At the HSE06 level, Zn2HfO4 (C2/m) (+1% biaxial strain in the (010) plane) shows a lattice constant a of 11.29 Å, a lattice constant b of 3.236 Å, a lattice constant c of 5.236 Å, a density of 6.769 g/cm³, a mean distance to the nearest neighbour of 1.961 Å and a shortest distance from Zn to its first shell of neighbours of 1.912 Å.
According to PBEsol+SOC, MnFePt4Ni4 (P2/m) (remark: not the ground state; doubtful: it includes the strain energy of another functional's geometry) has an energy of mixing from FePt2Ni2 and MnPt2Ni2 in the R-3m structure of 4.075 meV/atom.
At the r²SCAN level, CaAuSb (P63mc) (+2.4% uniaxial strain along [1-100], other dimensions held) shows a lowest optical phonon at the zone centre (negative if imaginary) of 44.34 cm⁻¹.
At the PET-OMat-S (machine-learned potential) level, rhombohedral HgAl₄Sb₄S (R3m) (remark: without LO-TO splitting) shows a top optical phonon of 427 cm⁻¹.
According to r²SCAN, trigonal SrAl₂C₂ (P-3m1) has a hole mass (harmonic mean over directions) of 0.459 m_e.
According to WC, CsNbO3 (R3m) has a calculated band gap of 3.13 eV.
At the r²SCAN level, hexagonal ordered W₀.₂Mo₀.₈C (P-6m2) shows a volume of 10.4 Å³ per atom.
At the r²SCAN level, triclinic InBi₂AsTa₄O₁₆ (P1) shows a volume of 13.0 Å³ per atom.
According to HSE06, cubic HfZrMoCu (F-43m) has a calculated band gap of 0.00 eV.
At the PBEsol level, tetragonal GdFe₂Si₂ (I4/mmm) shows a density of 7.379 g/cm³, a mean distance to the nearest neighbour of 2.409 Å, a lattice constant a of 3.928 Å, a lattice constant c of 9.485 Å and a mean distance from the Gd site to its 18 nearest neighbours of 3.112 Å.
At the PET-OMAD-S (machine-learned potential) level, trigonal SrAg₂SeTe (P3m1) (remark: without LO-TO splitting) shows a top optical phonon of 149 cm⁻¹.
At the BEEF-vdW level, HgAlTeI (P3m1) shows a mean electron mass of 0.21 electron masses.
According to EAM (force field), Pd2Pt2Al (C2/m) has a lowest optical phonon at the zone centre (negative if imaginary) of 97.68 cm⁻¹.
At the HSE06 level, tetragonal LaFe₂Ge₂ (I4/mmm) shows a lowest optical phonon at the zone centre (negative if imaginary) of 105.8 cm⁻¹.
According to r²SCAN, cubic FrCs₃At₄ (Im-3m) has a hole mass (harmonic mean over directions) of 0.877 m_e, a highest zone-centre vibration of the computed cell of 54.73 cm⁻¹ and an energy of mixing from FrAt and CsAt in the Pm-3m structure of 0.859 meV/atom.
At the r²SCAN level, cubic ScTiW₄ (F-43m) (remark: without LO-TO splitting) shows a top optical phonon of 267 cm⁻¹.
At the PET-OMat-S (machine-learned potential) level, tetragonal SrYRu₂Si₂ (P4mm) shows a bulk modulus of 50 GPa.
At the r²SCAN level, MgSnP2O8 (C2/m) (-1.5% biaxial strain in the (100) plane) shows a longest distance from Mg to its first shell of neighbours of 2.163 Å and a strain normal to the (100) plane of 0.985 %.
According to SOGGA, tetragonal ordered LiMg₀.₅Hg₀.₅As (P-4m2) has a bulk modulus of 52 GPa.
At the LDA level, Nb2Mo4IrPt (Pm) shows a density of states within about 0.2 eV of the Fermi level of 1.156 states/eV per atom.
At the LDA level, triclinic TiAuCl₆ (P-1) (on the lattice of ZrAuCl6) shows a net moment of 0.00 μB per atom.
At the LAK level, CdAlPSe (R3m) (on the lattice of ZnAlPSe) shows a calculated smallest direct gap of 3.184 eV.
According to PET-OMat-S (machine-learned potential), orthorhombic ordered Ga₀.₅Al₀.₅BN₂ (Amm2) (-2.25% biaxial strain in the (001) plane) (remark: without LO-TO splitting) has a top optical phonon of 949 cm⁻¹.
According to PBEsol, tetragonal ordered TiAgCuIn₀.₅Al₀.₅ (P-4m2) has a bulk modulus of 132 GPa.